Simulation summary

phonons alone in PBEsol, at 300 K predicts that Sc2ON in R-3m has an electron mean free path at 300 K of 10.9 nm. phonons alone in PBEsol, at 300 K predicts that NaAg2Sb in Cmcm has an electron mean free path at 300 K of 6.8 nm. phonons alone in PBEsol, at 300 K predicts that LaRhGa3 in Cmcm has an electron mean free path at 300 K of 7.7 nm. phonons alone in PBEsol, at 300 K gives ordered PdCd0.5Zn0.5 in P4/mmm an electron mean free path at 300 K of 28.1 nm. phonons alone in r2SCAN, at 300 K gives ThB2 in P6/mmm an electron mean free path at 300 K of 13.3 nm. phonons alone in PBEsol, at 300 K gives Pd2Hg in Immm an electron mean free path at 300 K of 37.5 nm. phonons alone in PBEsol, at 300 K predicts that LiPt2Al in I4/mmm has an electron mean free path at 300 K of 51.0 nm. phonons alone in r2SCAN, at 300 K gives Sc2TcAl in Fm-3m an electron mean free path at 300 K of 8.3 nm. phonons alone in PBEsol, at 300 K gives CeCoSi2 in Cmcm an electron mean free path at 300 K of 5.2 nm. phonons alone in PBEsol, at 300 K predicts that Sc2H3 in Pn-3m has an electron mean free path at 300 K of 5.1 nm. phonons alone in PBEsol, at 300 K predicts that Sc2BC2 in I4/mmm has an electron mean free path at 300 K of 8.6 nm. phonons alone in PBEsol, at 300 K predicts that KPd3HgSe2 in R-3m has an electron mean free path at 300 K of 21.5 nm. phonons alone in PBEsol, at 300 K predicts that Zr2BS MAX phase has an electron mean free path at 300 K of 4.9 nm. phonons alone in PBEsol, at 300 K gives PtZnGa in F-43m an electron mean free path at 300 K of 10.6 nm. phonons alone in PBEsol, at 300 K predicts that IrZn in P-6m2 has an electron mean free path at 300 K of 9.9 nm. phonons alone in PBEsol, at 300 K predicts that Zr5Pb3O in P63/mcm has an electron mean free path at 300 K of 3.9 nm. phonons alone in PBEsol, at 300 K predicts that PtThTe in P4/nmm has an electron mean free path at 300 K of 12.9 nm. phonons alone in PBEsol, at 300 K gives LiPtH2 in P4/mmm an electron mean free path at 300 K of 20.3 nm. phonons alone in PBEsol, at 300 K gives NaBi in P4/mmm an electron mean free path at 300 K of 6.8 nm. phonons alone in PBEsol, at 300 K predicts that TiTa2C2 in R-3m has an electron mean free path at 300 K of 16.1 nm. phonons alone in PBEsol, at 300 K gives CsSrAuHg3 in P3m1 an electron mean free path at 300 K of 3.8 nm. phonons alone in PBEsol, at 300 K gives Re2Si in P6_3/mmc an electron mean free path at 300 K of 2.4 nm. phonons alone in PBEsol, at 300 K gives ZrTeSe in P-3m1 an electron mean free path at 300 K of 6.0 nm. phonons alone in PBEsol, at 300 K predicts that YSiH in Cmcm has an electron mean free path at 300 K of 19.3 nm.